{"formula": "Pca2₁ HfO₂ with 6.25% Mg on cation sites, compensated by vacancies on 3.12% of O sites", "case": "(001) film at -2% biaxial strain, one quasi-random Hf30Mg2O62 cell", "xc": "r²SCAN+rVV10", "effective number of nearest neighbors of Mg": 5.3, "mean Mg bond length [Å]": 2.055, "effective number of nearest neighbors of Hf": 6.7, "mean Hf bond length [Å]": 2.110, "effective number of nearest neighbors of O": 3.4, "mean O bond length [Å]": 2.106}